Simulation summary

compound  space group  case  theory  remark  result
Ag2FeSiS4  Pc  (010) surface, ending in S over AgFeS  r2SCAN  -  surface energy 0.32 J m⁻²
tantalum molybdenum oxide TaMoO4  No. 109  (100) slab, O-terminated, with TaMoO2 beneath  r2SCAN+U  -  surface relaxation Δz of the outer O atoms (relative to the slab center, outward positive) -0.09 angstrom
molybdenum mononitride  No. 194  single manganese impurity atom  r2SCAN  it replaces Mo  solution enthalpy at the solid solubility limit 0.14 eV; ΔV -0.3 Å³ per solute atom; magnetic moment m of the solute 3.6 Bohr magnetons
CdZn4Te4Se  No. 44  (100) slab, CdZn4Te4Se-terminated, with CdZn4Te4Se beneath  r2SCAN+rVV10  -  surface relaxation Δz of the outer Te atoms (relative to the slab center, outward positive) 0.21 angstrom; surface relaxation Δz of the outer Zn atoms (relative to the slab center, outward positive) -0.53 angstrom; surface relaxation Δz of the outer Se atoms (relative to the slab center, outward positive) 0.16 angstrom; surface relaxation Δz of the outer Cd atoms (relative to the slab center, outward positive) -0.56 angstrom